Simulation summary

- Rb3UI2Cl6 (space group C2/m): r2SCAN+U shifted to the HSE06 gap refractive index in the long-wavelength limit 1.84, optical dielectric constant 3.37, index of refraction at 589 nm 1.87, optical birefringence (λ → ∞) 0.162, 589 nm birefringence 0.124, direct-transition absorption onset at α = 1 × 10⁴ cm⁻¹ 1.72 eV
- C6H8N4 (space group Pna21): r2SCAN+rVV10 shifted to the HSE06 gap refractive index in the long-wavelength limit 2.11, optical dielectric constant 4.47, index of refraction at 589 nm 2.50, optical birefringence (λ → ∞) 1.047, 589 nm birefringence 1.628, direct-transition absorption onset at α = 1 × 10⁴ cm⁻¹ 2.19 eV
- Bi3GaSb2O11 (space group Pc): r2SCAN shifted to the HSE06 gap with spin–orbit coupling refractive index in the long-wavelength limit 2.25, optical dielectric constant 5.05, index of refraction at 589 nm 2.32, optical birefringence (λ → ∞) 0.012, 589 nm birefringence 0.015, Abbe number V_d 22
- Cm2SeF4 (space group R-3m): r2SCAN shifted to the HSE06 gap refractive index in the long-wavelength limit 2.05, optical dielectric constant 4.22, index of refraction at 589 nm 2.10, optical birefringence (λ → ∞) 0.006, 589 nm birefringence 0.005, Abbe number V_d 29
- rubidium americium oxide (Rb3AmO4) (space group P2/c): r2SCAN shifted to the HSE06 gap refractive index in the long-wavelength limit 1.99, optical dielectric constant 3.96, index of refraction at 589 nm 2.42, optical birefringence (λ → ∞) 0.289, 589 nm birefringence 1.019, direct-transition absorption onset at α = 1 × 10⁴ cm⁻¹ 2.21 eV
- silver dichromate (space group P-1): r2SCAN shifted to the HSE06 gap refractive index in the long-wavelength limit 2.50, optical dielectric constant 6.27, index of refraction at 589 nm 2.86, optical birefringence (λ → ∞) 0.394, 589 nm birefringence 0.657, direct-transition absorption onset at α = 1 × 10⁴ cm⁻¹ 2.56 eV
- double perovskite LiLa2SbO6: r2SCAN shifted to the HSE06 gap refractive index in the long-wavelength limit 1.98, optical dielectric constant 3.90, index of refraction at 589 nm 2.01, optical birefringence (λ → ∞) 0.026, 589 nm birefringence 0.027, Abbe number V_d 45
- rubidium cerium terbium sulfide (Rb3Ce2TbS6) (space group C2/m): r2SCAN+rVV10 shifted to the HSE06 gap refractive index in the long-wavelength limit 2.00, optical dielectric constant 3.99, index of refraction at 589 nm 2.05, optical birefringence (λ → ∞) 0.087, 589 nm birefringence 0.102, Abbe number V_d 23
- Ag2ScO4 (space group C2/c): r2SCAN shifted to the HSE06 gap refractive index in the long-wavelength limit 3.12, optical dielectric constant 9.72, index of refraction at 589 nm 2.10, optical birefringence (λ → ∞) 0.261, 589 nm birefringence 1.965, direct-transition absorption onset at α = 1 × 10⁴ cm⁻¹ 1.56 eV
- Rb2OsCl5F (space group I4mm): r2SCAN+rVV10 shifted to the HSE06 gap refractive index in the long-wavelength limit 1.82, optical dielectric constant 3.30, index of refraction at 589 nm 1.88, optical birefringence (λ → ∞) 0.018, 589 nm birefringence 0.004, direct-transition absorption onset at α = 1 × 10⁴ cm⁻¹ 3.00 eV
- C12H9NO4 (space group P-1): r2SCAN+rVV10 shifted to the HSE06 gap refractive index in the long-wavelength limit 1.79, optical dielectric constant 3.19, index of refraction at 589 nm 1.84, optical birefringence (λ → ∞) 0.377, 589 nm birefringence 0.436, Abbe number V_d 19
- magnesium nickel fluoride (MgNiF4) (space group I41md): r2SCAN+U shifted to the HSE06 gap refractive index in the long-wavelength limit 1.47, optical dielectric constant 2.15, index of refraction at 589 nm 1.47, optical birefringence (λ → ∞) 0.022, 589 nm birefringence 0.022, Abbe number V_d 86
- SrCa2CoF8 (space group P2/m): r2SCAN+U shifted to the HSE06 gap refractive index in the long-wavelength limit 1.50, optical dielectric constant 2.25, index of refraction at 589 nm 1.51, optical birefringence (λ → ∞) 0.007, 589 nm birefringence 0.007, Abbe number V_d 86
- RbInOSe (space group Pmc21): r2SCAN+rVV10 shifted to the HSE06 gap refractive index in the long-wavelength limit 1.97, optical dielectric constant 3.88, index of refraction at 589 nm 2.08, optical birefringence (λ → ∞) 0.205, 589 nm birefringence 0.274, direct-transition absorption onset at α = 1 × 10⁴ cm⁻¹ 2.84 eV
- radium scandium oxide (Ra2Sc2O5) (space group Pbam): r2SCAN shifted to the HSE06 gap refractive index in the long-wavelength limit 1.99, optical dielectric constant 3.94, index of refraction at 589 nm 2.03, optical birefringence (λ → ∞) 0.016, 589 nm birefringence 0.018, Abbe number V_d 35
- CsHfON (space group Pca21): r2SCAN shifted to the HSE06 gap refractive index in the long-wavelength limit 1.97, optical dielectric constant 3.89, index of refraction at 589 nm 2.02, optical birefringence (λ → ∞) 0.027, 589 nm birefringence 0.031, Abbe number V_d 28
- FrLuMnSe3 (space group Cmcm): r2SCAN+rVV10 shifted to the HSE06 gap refractive index in the long-wavelength limit 2.29, optical dielectric constant 5.24, index of refraction at 589 nm 2.42, optical birefringence (λ → ∞) 0.162, 589 nm birefringence 0.230, Abbe number V_d 12
- barium samarium indium telluride (Ba2SmInTe5) (space group Cmc21): r2SCAN+rVV10 shifted to the HSE06 gap refractive index in the long-wavelength limit 2.77, optical dielectric constant 7.69, index of refraction at 589 nm 3.14, optical birefringence (λ → ∞) 0.133, 589 nm birefringence 0.284, direct-transition absorption onset at α = 1 × 10⁴ cm⁻¹ 1.50 eV
- potassium praseodymium thulium selenide (K3PrTm2Se6) (space group C2/m): r2SCAN+rVV10 shifted to the HSE06 gap refractive index in the long-wavelength limit 2.28, optical dielectric constant 5.19, index of refraction at 589 nm 2.42, optical birefringence (λ → ∞) 0.129, 589 nm birefringence 0.177, Abbe number V_d 11
- rubidium strontium bismuth oxide (Rb3Sr2BiO6) (space group C2/m): r2SCAN shifted to the HSE06 gap refractive index in the long-wavelength limit 1.87, optical dielectric constant 3.49, index of refraction at 589 nm 1.93, optical birefringence (λ → ∞) 0.043, 589 nm birefringence 0.051, Abbe number V_d 16
- bismuth indium sulfide (Bi3In5S12) (space group C2/m): r2SCAN shifted to the HSE06 gap refractive index in the long-wavelength limit 2.94, optical dielectric constant 8.66, index of refraction at 589 nm 3.31, optical birefringence (λ → ∞) 0.072, 589 nm birefringence 0.115, direct-transition absorption onset at α = 1 × 10⁴ cm⁻¹ 2.40 eV
- C8H5F (space group P21): r2SCAN+rVV10 shifted to the HSE06 gap refractive index in the long-wavelength limit 1.81, optical dielectric constant 3.29, index of refraction at 589 nm 1.87, optical birefringence (λ → ∞) 0.403, 589 nm birefringence 0.460, Abbe number V_d 18
- KAlAs2O7 (space group P-1): r2SCAN shifted to the HSE06 gap refractive index in the long-wavelength limit 1.67, optical dielectric constant 2.79, index of refraction at 589 nm 1.69, optical birefringence (λ → ∞) 0.033, 589 nm birefringence 0.035, Abbe number V_d 55
- rubidium calcium nickel fluoride (Rb2CaNiF6) (space group Fm-3m): r2SCAN+U shifted to the HSE06 gap refractive index in the long-wavelength limit 1.49, optical dielectric constant 2.22, index of refraction at 589 nm 1.50, Abbe number V_d 93, direct-transition absorption onset at α = 1 × 10⁴ cm⁻¹ 6.93 eV, computed E_onset − E_g 0.26 eV